a-HfO2 with 6.7 F/nm², reaction Hf(HCOO)* + F* + HCOOH(g) → Hf(HCOO)2* + HF(g) at a top Hf atom (originally bonded to 5 F and 1 O), periodic surface cell, 1.19 nm² in area
functional: ωB97M-V//r2SCAN+rVV10
remark: not checked against measurements; one patch of a glass that a learned potential made; the surface is metastable, as it has a lower form
reaction energy of ligand uptake: -0.74 eV

LiF(100) surface, reaction Li* + F* + SiI4(g) → LiI* + SiFI3(g) at a top Li atom (originally bonded to 5 F), periodic surface cell, 1.18 nm² in area
functional: HSE06-D3(BJ)//r2SCAN+rVV10
remark: not checked against measurements
reaction energy of ligand uptake: -0.25 eV

CoCl2 (10-14) with one CoCl2 unit added, reaction Co(py)* + pyridine(g) → Co(py)2* (py = pyridine) at the added Co atom (originally bonded to 4 Cl), periodic surface cell, 1.49 nm² in area
functional: rev-vdW-DF2//r2SCAN+rVV10
remark: not checked against measurements
reaction energy of ligand uptake: -0.70 eV

CuI(110), reaction Cu* + CO(g) → Cu(CO)* at a top Cu atom (originally bonded to 3 I), 1.52 nm² cell
functional: r2SCAN+rVV10
remark: not checked against measurements
reaction energy of ligand uptake: -0.98 eV

GaN(0001), with three Cl for every four top Ga atoms, reaction Ga* + Cl* + Hacac(g) → Ga(acac)* + HCl(g) at a top Ga atom (originally bonded to 3 N and 2 Cl), periodic surface cell, 1.05 nm² in area
functional: rev-vdW-DF2//r2SCAN+rVV10
remark: not checked against measurements; the polar slab has an unscreened field
reaction energy of ligand uptake: 0.15 eV

fluorinated α-Al2O3(0001), with 10.2 F per nm², reaction Al* + TMEDA(g) → Al(TMEDA)* (TMEDA = tetramethylethylenediamine) at a top Al atom (originally bonded to 3 F and 3 O), in a rebuilt form of the surface, 1.37 nm² cell
functional: ωB97M-V//r2SCAN+rVV10
remark: not checked against measurements; the starting site has a lower form; the surface has many rebuilt forms, and lower ones may exist
reaction energy of ligand uptake: -2.68 eV

MgF2(110) surface, reaction Mg* + F* + Si(CH3)3(OCH3)(g) → Mg(OCH3)* + SiF(CH3)3(g) at a top Mg atom (originally bonded to 5 F), periodic surface cell, 1.58 nm² in area
functional: RPBE//r2SCAN+rVV10
remark: not checked against measurements
reaction energy of ligand uptake: 0.32 eV

clean β-Ga2O3(010), reaction Ga(CF3COO)2* + CF3COOH(g) → Ga(CF3COO)3* + H* (on O) at a top Ga atom (originally bonded to 3 O), periodic surface cell, 1.37 nm² in area
functional: HSE06-D3(BJ)//r2SCAN+rVV10
remark: not checked against measurements; a state may be metastable; crowded by its periodic images; the surface is metastable, as it has a lower form
reaction energy of ligand uptake: -1.91 eV

ScF3(100), fivefold site, reaction Sc* + F* + Si(CH3)3(OCH3)(g) → Sc(OCH3)* + SiF(CH3)3(g) at a top Sc atom (originally bonded to 5 F), periodic surface cell, 1.62 nm² in area
functional: RPBE//r2SCAN+rVV10
remark: not checked against measurements
reaction energy of ligand uptake: 0.05 eV

fluorinated bixbyite In2O3(111), with 3.4 F per nm², reaction In(NH3)* + NH3(g) → In(NH3)2* at a top In atom (originally bonded to 3 O and 3 F), 1.78 nm² cell
functional: RPBE//r2SCAN+rVV10
remark: not checked against measurements; a state may be metastable
reaction energy of ligand uptake: 0.45 eV

(100) face of β-ZrF4, reaction Zr* + F* + HCl(g) → ZrCl* + HF(g) at a top Zr atom (originally bonded to 6 F), periodic surface cell, 1.54 nm² in area
functional: rev-vdW-DF2//r2SCAN+rVV10
remark: not checked against measurements
reaction energy of ligand uptake: 0.27 eV

β-Si3N4(0001) with 6.0 F and 6.0 NH per nm², reaction Si* + F* + SiI4(g) → SiI* + SiFI3(g) at a top Si atom (originally bonded to 3 N and 1 F), 1.50 nm² cell
functional: r2SCAN+rVV10
remark: not checked against measurements
reaction energy of ligand uptake: 0.32 eV

MgCl2(10-14) surface, reaction MgI* + Cl* + HI(g) → MgI2* + HCl(g) at a top Mg atom (originally bonded to 5 Cl), periodic surface cell, 1.56 nm² in area
functional: ωB97M-V//r2SCAN+rVV10
remark: not checked against measurements
reaction energy of ligand uptake: 0.11 eV

YF3(010) surface, reaction Y* + F* + CH3OH(g) → Y(OCH3)* + HF(g) at a top Y atom (originally bonded to 8 F), periodic surface cell, 1.66 nm² in area
functional: RPBE//r2SCAN+rVV10
remark: not checked against measurements
reaction energy of ligand uptake: 0.80 eV

(110) surface of α-PdCl2, reaction Pd* + PMe3(g) → Pd(PMe3)* at a top Pd atom (originally bonded to 4 Cl), periodic surface cell, 1.55 nm² in area
functional: HSE06-D3(BJ)//r2SCAN+rVV10
remark: not checked against measurements
reaction energy of ligand uptake: -1.46 eV

LaF3(0001) surface, reaction LaH* + F* + SiH4(g) → LaH2* + SiH3F(g) at a top La atom (originally bonded to 9 F), periodic surface cell, 1.33 nm² in area
functional: ωB97M-V//r2SCAN+rVV10
remark: not checked against measurements
reaction energy of ligand uptake: 1.28 eV

clean MgO(100) surface, reaction Mg* + Hdmae(g) → Mg(dmae)* + H* (on O) (dmae = 2-dimethylaminoethoxide) at a top Mg atom (originally bonded to 5 O), periodic surface cell, 1.41 nm² in area
functional: RPBE//r2SCAN+rVV10
remark: not checked against measurements
reaction energy of ligand uptake: 0.31 eV

GaF3 (01-12) with one GaF3 unit added, reaction GaCl* + F* + SiCl4(g) → GaCl2* + SiFCl3(g) at the added Ga atom (originally bonded to 6 F), periodic surface cell, 2.01 nm² in area
functional: RPBE//r2SCAN+rVV10
remark: not checked against measurements
reaction energy of ligand uptake: -0.53 eV

CaF2(111), reaction Ca(acac)* + F* + Hacac(g) → Ca(acac)2* + HF(g) at a top Ca atom (originally bonded to 7 F), 1.52 nm² cell
functional: HSE06-D3(BJ)//r2SCAN+rVV10
remark: not checked against measurements; crowded by its periodic images
reaction energy of ligand uptake: 0.28 eV

InF3(01-12) surface, reaction In* + F* + HCOOH(g) → In(HCOO)* + HF(g) at a top In atom (originally bonded to 6 F), periodic surface cell, 1.17 nm² in area
functional: ωB97M-V//r2SCAN+rVV10
remark: not checked against measurements
reaction energy of ligand uptake: -0.65 eV

β-ZrF4(100) plus one ZrF4 formula unit, reaction Zr(CH3)3* + F* + Al(CH3)3(g) → Zr(CH3)4* + AlF(CH3)2(g) at the added Zr atom (originally bonded to 6 F), periodic surface cell, 1.54 nm² in area
functional: r2SCAN+rVV10
remark: not checked against measurements
reaction energy of ligand uptake: 0.77 eV

amorphous HfF4, reaction HfH2* + F* + SiH4(g) → HfH3* + SiH3F(g) at a top Hf atom (originally bonded to 6 F), 1.39 nm² cell
functional: HSE06-D3(BJ)//r2SCAN+rVV10
remark: not checked against measurements; includes a rearrangement of the surface; one site of one small amorphous model
reaction energy of ligand uptake: 0.67 eV

non-crystalline AlF3, reaction Al* + F* + SiH4(g) → AlH* + SiH3F(g) at a top Al atom (originally bonded to 5 F), periodic surface cell, 1.39 nm² in area
functional: rev-vdW-DF2//r2SCAN+rVV10
remark: not checked against measurements; one site of one small amorphous model
reaction energy of ligand uptake: 0.56 eV

CdF2(111) surface, reaction Cd(CH3)* + F* + CH4(g) → Cd(CH3)2* + HF(g) at a top Cd atom (originally bonded to 7 F), periodic surface cell, 1.50 nm² in area
functional: r2SCAN+rVV10
remark: not checked against measurements; a state may be metastable
reaction energy of ligand uptake: 2.98 eV

F-covered monoclinic ZrO2(-111), 18.0 F atoms/nm², reaction Zr* + F* + Hacac(g) → Zr(acac)* + HF(g) at a top Zr atom (originally bonded to already come out onto the surface, 6.4 Å from its site, and has 6 F), surface: rebuilt, cell area: 1.33 nm²
functional: rev-vdW-DF2//r2SCAN+rVV10
remark: not checked against measurements; includes a rearrangement of the surface; the surface has many rebuilt forms, and lower ones may exist; the surface is metastable, as it has a lower form
reaction energy of ligand uptake: -0.74 eV

bare (10-10) face of hexagonal wurtzite ZnO, reaction Zn* + Hacnac(g) → Zn(acnac)* + H* (on O) (acnac = 4-iminopent-2-en-2-olate) at a top Zn atom (originally bonded to 3 O), periodic surface cell, 1.34 nm² in area
functional: ωB97M-V//r2SCAN+rVV10
remark: not checked against measurements
reaction energy of ligand uptake: -2.23 eV

F-covered monoclinic HfO2(-111), 18.3 F atoms/nm², reaction Hf(NMe2)* + F* + HNMe2(g) → Hf(NMe2)2* + HF(g) at a top Hf atom (originally bonded to already come out onto the surface, 6.3 Å from its site, and has 6 F), surface: rebuilt, cell area: 1.31 nm²
functional: RPBE//r2SCAN+rVV10
remark: not checked against measurements; the surface has many rebuilt forms, and lower ones may exist; the surface is metastable, as it has a lower form
reaction energy of ligand uptake: 1.69 eV

clean (111) surface of bixbyite Y2O3, reaction Y* + Hacnac(g) → Y(acnac)* + H* (on O) (acnac = 4-iminopent-2-en-2-olate) at a top Y atom (originally bonded to 5 O), periodic surface cell, 1.94 nm² in area
functional: RPBE//r2SCAN+rVV10
remark: not checked against measurements; a state may be metastable
reaction energy of ligand uptake: -0.69 eV

non-crystalline AlOF, reaction Al* + NH3(g) → Al(NH3)* at a top Al atom (originally bonded to 4 F and 2 O), surface: rebuilt, cell area: 1.39 nm²
functional: HSE06-D3(BJ)//r2SCAN+rVV10
remark: not checked against measurements; a state may be metastable; one site of one small amorphous model
reaction energy of ligand uptake: -1.27 eV

(110) face of rutile SnO2 without adsorbates, reaction Sn* + HCOOH(g) → Sn(HCOO)* + H* (on O) at a top Sn atom (originally bonded to 5 O), periodic surface cell, 1.29 nm² in area
functional: RPBE//r2SCAN+rVV10
remark: not checked against measurements; sensitive to the slab's thickness
reaction energy of ligand uptake: -1.67 eV

pristine anatase TiO2(101), reaction Ti(hfac)2* + Hhfac(g) → Ti(hfac)3* + H* (on O) at a top Ti atom (originally bonded to 5 O), periodic surface cell, 1.55 nm² in area
functional: HSE06-D3(BJ)//r2SCAN+rVV10
remark: not checked against measurements; a state may be metastable; crowded by its periodic images; the last uptake includes an O atom's return to its site
reaction energy of ligand uptake: -1.05 eV

CuCl2(001) surface, reaction CuBr* + Cl* + HBr(g) → CuBr2* + HCl(g) at a top Cu atom (originally bonded to 4 Cl), periodic surface cell, 1.67 nm² in area
functional: RPBE//r2SCAN+rVV10
remark: not checked against measurements; a lower magnetic state may exist; its electronic state is in doubt
reaction energy of ligand uptake: -0.11 eV